{"formula": "Li2CdSn", "sg": "F-43m", "case": "on the lattice of Li2MgSn", "xc": "sX-LDA", "calculated E_gap [eV]": 0.00}
{"formula": "rhombohedral Ba2SrLu4O9", "sg": "R32", "xc": "r2SCAN", "calculated E_gap [eV]": 3.58}
{"formula": "triclinic C12H16Cl4N2O6Pt", "sg": "P-1", "case": "at 8 GPa", "xc": "HSE06+D3(BJ)", "remark": "doubtful: the cell isn't fully relaxed", "calculated E_gap [eV]": 2.48}
{"formula": "orthorhombic TaNbS5", "sg": "Immm", "xc": "r2SCAN", "calculated E_gap [eV]": 0.00}
{"formula": "rhombohedral Pb4SnSe5", "sg": "R-3m", "case": "at 3 GPa", "xc": "HSE06", "calculated E_gap [eV]": 0.28}
{"formula": "Al5PAs3Sb", "sg": "C2", "case": "C2 order with 50% unlike pairs", "xc": "r2SCAN", "calculated E_gap [eV]": 1.59}
{"formula": "orthorhombic Sn4C3O", "sg": "Cmmm", "xc": "PBEsol+U", "calculated E_gap [eV]": 0.00}
{"formula": "trigonal RbMnBiCl6", "sg": "P312", "xc": "TASK", "calculated E_gap [eV]": 4.47}